compound  space group  theory  remark  electron effective mass [mₑ]
TlHg$_{2}$LiSe$_{2}$S$_{2}$  C2  HISS  -  0.14
Cd3PbSeTe3  R3m  DFT-r2SCAN  -  0.23
P$_{2}$SSe$_{2}$  R-3m  optB86b-vdW  doubtful: the gap is so narrow that the bands may be inverted  0.12
HfAuAgLi$_{2}$S$_{4}$  I222  mBJ  -  0.47
BaNaSb  P4/nmm  DFT-r2SCAN  -  0.32
Bi$_{2}$Sr$_{4}$Rb$_{3}$KAs$_{2}$  Imm2  DFT-r2SCAN  -  0.21
In$_{3}$Os  P4$_{2}$/mnm  mBEEF  doubtful  0.63
Sn$_{3}$TiSSe$_{7}$  P3m1  HSE06+D3(BJ)  -  0.59